Calculated properties

## rhombohedral AgTlO₂ (R3̄m), silver-site gold (AuAg), Au doping level: 6.25%
r2SCAN results
lattice constant a: 3.429 Å
length of lattice vector c: 19.18 Å
average nearest-neighbor distance at the 2-coordinate dopant site: 2.012 Å
relative change in volume per atom: 0.011 %

## monoclinic Zn₇Al (C2/m)
r2SCAN results
lattice constant a: 5.486 Å
lattice parameter b: 5.486 Å
length of lattice vector c: 8.225 Å

## monoclinic Au₂CuSn₄ (C2/m)
r2SCAN results
lattice constant a: 12.77 Å
lattice parameter b: 4.190 Å
length of lattice vector c: 7.064 Å
calculated density: 9.827 g/cm³
average nearest-neighbour interatomic distance: 2.699 Å
cell angle beta (conventional cell): 123.5 deg

## monoclinic W₃ReS₂Se₆ (Pm)
r2SCAN+rVV10 results
lattice constant a: 5.662 Å
lattice parameter b: 3.237 Å
length of lattice vector c: 13.04 Å

## orthorhombic Ca₂Zn₄GeSi₃ (C222), silicon-site indium (InSi) (5-fold site), 1/9 substitution
r2SCAN results
lattice constant a: 5.939 Å
lattice parameter b: 5.935 Å
length of lattice vector c: 10.57 Å
average nearest-neighbor distance at the 5-coordinate dopant site: 2.648 Å
relative change in volume per atom: 1.999 %

## rhombohedral Zr₂AlN (R3̄m)
r2SCAN results
lattice constant a: 3.237 Å
length of lattice vector c: 21.71 Å
calculated density: 5.651 g/cm³
average nearest-neighbour interatomic distance: 2.448 Å
shortest interatomic contact: 2.267 Å

## La₆GaSb₂, (101̄0) slab, thickness ≈ 15 Å, indices referred to the ordered cell
PBEsol results
lattice constant a: 4.373 Å
lattice parameter b: 8.514 Å
average nearest-neighbour interatomic distance: 3.157 Å
thickness t measured between outermost atomic centres: 12.93 Å

## rhombohedral Ru₂Ir₂Co (R3m)
PBEsol results
lattice constant a: 2.663 Å
length of lattice vector c: 32.11 Å
calculated density: 16.30 g/cm³
average nearest-neighbour interatomic distance: 2.601 Å
shortest interatomic contact: 2.543 Å

## tetragonal Mn₃Co₅Ni₂ (P4/mmm), cobalt-site iridium (IrCo) (site 3 of 3), Ir doping level: 10%
PBEsol results
remark: not the ground state
lattice constant a: 2.457 Å
length of lattice vector c: 17.52 Å
average nearest-neighbor distance at the 12-coordinate dopant site: 2.494 Å
relative change in volume per atom: 2.254 %

## monoclinic Hf₅S₆Se₄ (C2/m)
r2SCAN+D3(BJ) results
lattice constant a: 13.59 Å
lattice parameter b: 3.680 Å
length of lattice vector c: 14.18 Å
calculated density: 6.565 g/cm³
average nearest-neighbour interatomic distance: 2.566 Å
cell angle beta (conventional cell): 91.77 deg

## monoclinic Sn₂Ge₅Si (Cm)
r2SCAN results
lattice constant a: 13.75 Å
lattice parameter b: 4.159 Å
length of lattice vector c: 7.211 Å

## tetragonal NiAl₂O₄ (I4₁/amd), aluminum-site silver (AgAl), 1/8 substitution
PBEsol results
lattice constant a: 5.740 Å
length of lattice vector c: 8.210 Å
average nearest-neighbor distance at the 6-coordinate dopant site: 2.194 Å
relative change in volume per atom: 2.883 %

## orthorhombic MgIn₂ZnSn₂ (Ibam)
r2SCAN results
lattice constant a: 6.176 Å
lattice parameter b: 14.53 Å
length of lattice vector c: 6.578 Å
calculated density: 6.263 g/cm³
average nearest-neighbour interatomic distance: 2.922 Å
Zn–neighbour distance averaged over the 12 closest atoms: 3.128 Å

## cubic TaCo₂ (Fd3̄m)
PBEsol results
lattice constant a: 6.644 Å
lab value: a = 6.759 Å (MgCu2 type (C15), X-ray diffraction)

## tetragonal Ni₆InSn (P4/mmm)
PBEsol results
lattice constant a: 3.680 Å
length of lattice vector c: 7.359 Å

## tetragonal YAgS₂ (P4̄2₁m)
HSE06 results
lattice constant a: 6.546 Å
length of lattice vector c: 4.093 Å
calculated density: 4.940 g/cm³
average nearest-neighbour interatomic distance: 2.635 Å
shortest interatomic contact: 2.596 Å

## 2H-NbS₂
r2SCAN+D3(BJ) results
lattice constant a: 3.331 Å
length of lattice vector c: 11.94 Å
lab value: a = 3.31 Å (2H)

## tetragonal Pd₉NiIn₂ (P4/mmm), palladium-site copper (CuPd) (site 3 of 4), 1/18 substitution
PBEsol results
lattice constant a: 3.952 Å
length of lattice vector c: 11.41 Å
average nearest-neighbor distance at the 12-coordinate dopant site: 2.759 Å
relative change in volume per atom: -0.694 %

## tetragonal Pt₃CuAl₂ (P4/mmm)
r2SCAN results
lattice constant a: 2.841 Å
length of lattice vector c: 10.41 Å

## tetragonal SrCuPtGe₂ (I4̄m2)
r2SCAN results
lattice constant a: 4.318 Å
length of lattice vector c: 10.34 Å

## trigonal GaB₂P₃ (P3m1), gallium-site zinc (ZnGa) (site 1 of 2), 1/8 substitution
r2SCAN results
lattice constant a: 3.393 Å
length of lattice vector c: 17.12 Å
average nearest-neighbor distance at the 4-coordinate dopant site: 2.234 Å
relative change in volume per atom: -0.663 %

## monoclinic VO₃ (C2/m), oxygen-site nitrogen (N_{O}) (site 4 of 6), 1/24 substitution
rVV10 results
lattice constant a: 11.74 Å
lattice parameter b: 3.639 Å
length of lattice vector c: 10.53 Å
average nearest-neighbor distance at the 3-coordinate dopant site: 1.956 Å
relative change in volume per atom: -0.643 %

## triclinic Nb₂W₂Se₇Te (P1)
r2SCAN+D3(BJ) results
lattice constant a: 3.412 Å
lattice parameter b: 5.907 Å
length of lattice vector c: 13.48 Å

## monoclinic In₂Al₃P₃As₂ (Cm), phosphorus-site tin (SnP) (next to 4 Al), Sn doping level: 6.67%
r2SCAN results
lattice constant a: 13.48 Å
lattice parameter b: 4.072 Å
length of lattice vector c: 9.947 Å
average nearest-neighbor distance at the 4-coordinate dopant site: 2.632 Å
relative change in volume per atom: 1.602 %

## monoclinic KYSiS₄ (P2₁)
HSE06 results
lattice constant a: 6.408 Å
lattice parameter b: 6.613 Å
length of lattice vector c: 8.670 Å
calculated density: 2.689 g/cm³
average nearest-neighbour interatomic distance: 2.366 Å
cell angle beta (conventional cell): 107.2 deg

## cubic Sc₂Ni₂Se₇ (Fd3̄m)
r2SCAN results
lattice constant a: 12.17 Å
calculated density: 5.596 g/cm³
average nearest-neighbour interatomic distance: 2.464 Å
Ni–neighbour distance averaged over the 6 closest atoms: 2.400 Å

## tetragonal Ag₂MnGeTe₄ (I4̄2m)
PBEsol results
lattice constant a: 6.149 Å
length of lattice vector c: 12.61 Å

## trigonal CrSeBr (P3m1)
rVV10 results
lattice constant a: 3.655 Å
length of lattice vector c: 6.110 Å
calculated density: 4.953 g/cm³
average nearest-neighbour interatomic distance: 2.554 Å
mean interlayer distance: 6.109 Å

## trigonal SrCaAu₂Sn₂ (P3̄m1)
PBEsol results
lattice constant a: 4.777 Å
length of lattice vector c: 7.497 Å
calculated density: 8.508 g/cm³
average nearest-neighbour interatomic distance: 2.945 Å
shortest interatomic contact: 2.760 Å

## hexagonal Nb₂PdAl₃ (P6₃/mmc), niobium-site titanium (TiNb), 1/12 substitution
r2SCAN results
lattice constant a: 5.205 Å
length of lattice vector c: 7.963 Å
average nearest-neighbor distance at the 16-coordinate dopant site: 3.022 Å
relative change in volume per atom: 0.002 %

## tetragonal MgBeSn₂As₄ (I4̄), magnesium-site strontium (SrMg), 1/4 substitution
r2SCAN results
lattice constant a: 5.867 Å
length of lattice vector c: 11.89 Å
average nearest-neighbor distance at the 4-coordinate dopant site: 2.876 Å
relative change in volume per atom: 3.070 %

## SrCuBiS3 (P21/m)
r2SCAN results
lattice constant a: 8.473 Å
lattice parameter b: 3.974 Å
length of lattice vector c: 8.667 Å
calculated density: 5.322 g/cm³
average nearest-neighbour interatomic distance: 2.634 Å
cell angle beta (conventional cell): 102.7 deg